Calculated properties

LiGdAu$_{2}$ in P6$_{3}$/mmc, no. 194 by r2SCAN → average volume per atom 20.4 Å^3/atom
NH4NiPO4·H2O in Pmn21 by r²SCAN+U+rVV10 → mean atoms-in-molecules (AIM) charge on N -1.22 e, mean atoms-in-molecules (AIM) charge on H 0.55 e, mean atoms-in-molecules (AIM) charge on Ni 1.39 e, mean atoms-in-molecules (AIM) charge on P 3.86 e, mean atoms-in-molecules (AIM) charge on O -1.47 e
Ti$_{5}$RhSb$_{2}$ in I4/mcm, no. 140 by r2SCAN → magnitude of the spin contribution to the titanium magnetic moment in the presence of SOC 0.48 Bohr magnetons
Pd$_{5}$Cu$_{2}$Te in I4/mmm, no. 139 by r2SCAN → ε$_{1}$ at 633 nm -7.8, Im(ε) at 633 nm 18